Computed values

- monoclinic CaNd₃Ta₂N₆ (C2/m, no. 12): r²SCAN heat of formation -1.42 eV per atom